First-principles data

[r2SCAN] SrLa (space group P4/mmm, #123) (remark: doubtful: it includes the strain energy of another functional's geometry): mixing energy relative to Sr and La in the Fm3̄m structure = 198.7 meV atom⁻¹